DFT results

According to r²SCAN, Ga$_3$Ti$_2$Hf$_3$ (space group P6$_3$/mcm, No. 193) has a hafnium 5d density of states at the Fermi energy per eV per hafnium atom of 0.70, a titanium 3d density of states at the Fermi energy per eV per titanium atom of 0.87, a gallium 4s density of states at the Fermi energy per eV per gallium atom of 0.004 and a gallium 4p density of states at the Fermi energy per eV per gallium atom of 0.12.